First-principles data

formula  symmetry  system  lab value  theory  result
V2O5  C2/m  -  -  DD-r2SCANH  excess of the least direct gap over the band gap by DD-r2SCANH 0.34 eV
CuH  P63mc  -  density = 6.38 g/cm³ (wurtzite (B4))  r²SCAN  density 6.78 g/cm³; energy above competing phases 116 meV/atom
FeRuRhGe  F-43m  -  -  r²SCAN  density 10.31 g/cm³; cohesive energy 5.39 eV/atom; states at Fermi level 0.494 per eV per atom
Cs3NbF8  I-42m  -  -  r²SCAN  density 4.61 g/cm³; energy above competing phases 27 meV/atom; cohesive energy 4.56 eV/atom
La2Y2N2Te3  C2/m  -  -  r2SCANh  net moment 0.0 μB/atom
BaFe2O4  C2  -  -  r2SCAN+U  net moment 0.0 μB/atom
KAlS2  I4/mcm  -  -  r2SCAN+rVV10  calculated least direct gap 4.61 eV
OsO2  C2/m  -  OsO2 (P42/mnm): density = 11.37 g/cm³ (single crystal), cohesive energy = 5.47 eV per atom (heats of formation)  r²SCAN  density 11.69 g/cm³; energy above competing phases 94 meV/atom; cohesive energy 5.55 eV/atom; states at Fermi level 0.04 per eV per atom
CoAsO4  P2_1/c  spin polarization neglected  -  r2SCAN+U  bulk modulus 248 GPa
orthorhombic SrTcO3  -  -  -  r²SCAN  density 6.27 g/cm³; energy above competing phases -61 meV/atom; cohesive energy 5.74 eV/atom
Li2MnSe2  Fdd2  -  -  r2SCAN+rVV10  largest atomic moment 4.23 μB; magnetisation 0.00 T; lead of parallel spins over the best other order -91 meV per magnetic atom
NaB3O5  P2_1/c  -  (Na2O)0.25(B2O3)0.75 (alloy, amorphous): density = 2.266 g/cm³ (annealed glass, batch composition, Archimedes in kerosene)  r2SCAN+rVV10  density 2.57 g/cm³; energy above competing phases 36 meV/atom; cohesive energy 6.36 eV/atom
HfZr3O6Te2  P4mm  -  -  r2SCAN+rVV10  energy of formation -3.1 eV/atom
ScCo3B2  P6/mmm  -  -  GGA-PBE  energy of formation -0.6 eV/atom
Na2PdC2  P-3m1  compare: mixture  -  BEEF-vdW  formation energy in BEEF-vdW -0.025 eV per atom; spread of the formation energy over BEEF-vdW's ensemble 0.132 eV per atom; spread of the energy above the mixture of its competing phases 95 meV per atom; share of the ensemble in which it lies below the mixture of its competing phases 35 %
LaCo4B  P6/mmm  -  -  a learned potential, which relaxed it where DFT didn't  volume, as a learned potential alone relaxes it 12.97 Å³ per atom; formation energy, as a learned potential alone relaxes it -0.178 eV per atom; energy above rivals, as a learned potential alone relaxes it 32 meV per atom